amorphous indium-gallium oxide (1:1 In:Ga), O atom (bonded to 2 In and 2 Ga; 3.82 Å from the defect) at an O vacancy holding one H (charge +1; as H on metal; the missing O was bonded to 1 In and 2 Ga; nearest metals Ga at 1.8 Å, Ga at 2.2 Å, In at 2.5 Å, Ga at 2.8 Å and In at 3.6 Å) by r2SCAN meta-GGA (remark: not checked against measurements; a learned potential made the glass; without the cell's charged background, about 0.2 eV higher per unit of positive charge; with the core hole its sign may differ) -> O 1s binding energy shift in the initial-state approximation, relative to the O mean in the pristine film 0.82 eV, O 1s binding energy shift in the initial-state approximation, relative to the same atom without the defect -0.15 eV
zb-Ga$_{0.75}$Sc$_{0.25}$N with 2.08% of the cation sites and 2.08% of the N sites left vacant for charge compensation, cell and ions relaxed to zero stress, single Ga$_{35}$Sc$_{12}$N$_{47}$ SQS cell by r2SCAN+rVV10 (remark: not checked against measurements) -> E − E$_{wz}$ 66.0 meV per formula unit
bare C54-TiSi2(001), MoO2Cl2 adsorbed, 1.57 nm² cell by transition-state theory on rev-vdW-DF2//r2SCAN+rVV10 (remark: not checked against measurements; the slab has a lower form) -> Arrhenius desorption activation energy of the intact molecule at 250 °C 5.10 eV, log10 of the molecular desorption rate constant in s⁻¹ at 150 °C -41.7, log10 of the molecular desorption rate constant in s⁻¹ at 250 °C -30.1, log10 of the molecular desorption rate constant in s⁻¹ at 350 °C -22.2, log10 of the molecular desorption rate constant in s⁻¹ at 450 °C -16.6
2H-MoS$_{2}$, Ti in an interstitial position (Ti$_{\mathrm{i}}$) by r2SCAN+rVV10 with HSE06 band edges (remark: a lower state may be missing; a charge may not be stable) -> maximum stable charge state 3 e
gaseous MoI3, name: molybdenum triiodide by ωB97M-V without VV10//ωB97X-D3(BJ) (remark: not checked against measurements) -> static isotropic electronic polarizability α$_{iso}$ 23.0 Å³
strontium–iridium neutral-atom pair in isolation, zero of energy at infinitely separated atoms, lowest electronic state obtained by scalar-relativistic LDA (remark: not checked against measurements) -> two-body interaction energy at 0.8 Å separation 616.3 eV, two-body interaction energy at 0.9 Å separation 372.1 eV, two-body interaction energy at 1 Å separation 226.0 eV
amorphous InGaZnO4 of low density (5.53 g/cm³), Zn atom (bonded to 4 O; 2.62 Å from the defect) at interstitial H (charge -1; as a hydroxyl; nearest metals In at 2.5 Å, Ga at 2.5 Å, Ga at 2.6 Å, Zn at 2.6 Å and In at 3.1 Å) by LAK on r2SCAN geometries (remark: such values missed their lab check; a learned potential made the glass; metals trap two of the electrons, and in HSE06 such forms are almost never as stable as charge +1; includes a lasting rearrangement of the glass) -> ⁶⁷Zn quadrupole coupling C_Q (eQV_zz/h) 25.1 MHz
gas-phase ion-pair dissociation e⁻ + IrCl(CO)$_{3}$ → Ir(CO)$_{3}$⁺ + Cl⁻ + e⁻ by ωB97M-V//ωB97X-D3(BJ) (remark: not checked against measurements) -> 0 K thermochemical limit for the reaction 7.99 eV